First-principles data

the intermediate minimum along the reaction coordinate for In–N scission by HCl in the water-solvated InN model cluster In(OH)2(H2O)-NH2 (3 further explicit waters, etchant at 1 mol/L, its parts already together, a path on which the metal first binds the new group; at this point: with the bond whole and a new group other than water on the metal) was studied in ωB97M-V/SMD//B3LYP-D4, where its Wiberg bond order (WBO) of the new indium–chlorine bond equals 0.61.